Computed values

formula & case & method & remark & result \\
\hline
single W atom adsorbed at the B step edge (triangular microfacet) of Ru(0001) & - & DFT (PBEsol) & the same calculation in r2SCAN+rVV10 missed its lab check on metal adatoms; the adatom is metastable, as it's lower once it enters or rearranges the surface & E_ads(step foot) relative to the gas-phase atom (negative = exothermic) -8.264 eV \\
corundum (Al2O3) & Al-site Ga neighboring a missing Al atom, charge -1, spin 1, about C1 symmetry, nucleus: Al with 6 O at 1.83 to 1.96 Å, 8.25 Å from the atom with the most spin & PBEsol on HSE06 geometries & - & ²⁷Al quadrupolar coupling constant -2.17 MHz; spin density integrated over the atom's Voronoi cell -0.004 electrons \\